Hf2Sb2N (space group P-3m1) was studied in DFT-r2SCAN, where its net magnetic moment equals 0.00 μB per atom.